DFT results

- zinc-blende GaAs (F-43m), Se on As's site next to interstitial H, charge +1, spin 1/2, about C3v symmetry, nucleus: Se with 1 H at 1.76 Å and 3 Ga at 2.52 to 2.53 Å, part of the defect and with the most spin: PBEsol on HSE06 geometries (remark: this charge is never the stable one; the isotropic part lacks core polarization; in a test radical the isotropic part was over 25% off the all-electron value) isotropic ⁷⁷Se hyperfine coupling a 252 MHz, axial ⁷⁷Se hyperfine coupling b (A∥ = a + 2b) 170 MHz